Compound, Space group, Case, Theory, Result
Hf5Pd, P4/mmm, -, DFT (PBEsol), D(E) averaged from about 0.2 eV below to about 0.2 eV above E_F 1.039 states/eV per atom; Hill shear modulus 48.29 GPa; Young's modulus E in the Hill approximation 128.1 GPa; elastic stiffness c11 201.2 GPa; elastic stiffness c12 62.64 GPa; elastic stiffness c13 110.2 GPa
hexagonal gallium sesquisulfide, -, ε_biax = -1% in the (11-20) plane, DFT (r2SCAN), strain energy 1.344 meV atom⁻¹; average in-plane stress (tensile positive) -0.989 GPa